First-principles data

According to PBEsol, O5TaV (P2/m) has an energy of formation of -2.45 eV/atom.